Computed values

Nb3MoRu2 (Cmmm) by PBEsol => DOS near EF (about ±0.2 eV) 0.754 states/eV per atom, G_VRH 91.55 GPa, polycrystalline Young's modulus (Hill) 244.8 GPa, Poisson's ratio νH in the Hill approximation 0.337, aggregate compressional wave velocity VP 6.050 km/s, aggregate shear-wave velocity VS 3.002 km/s
NbTiZr2N4 (P-6m2) by HSE06 => DOS near EF (about ±0.2 eV) 0.319 states/eV per atom
MnTa4Si(1 0 1) slab (P4/mcc), 3.9 Å thick film by r2SCAN => DOS near EF (about ±0.2 eV) 0.897 states/eV per atom
Sc2WBiO8 (Cmmm), (010) surface, 10.3 Å film by r²SCAN+rVV10 => DOS near EF (about ±0.2 eV) 0.115 states/eV per atom